BaSr2Al2MoO9 in P-3m1 / DFT-LDA (remark: doubtful: it includes the strain energy of another functional's geometry) / energy of mixing from Sr3Al2MoO9 and Ba3Al2MoO9 in the P-3m1 structure: 10.05 meV/atom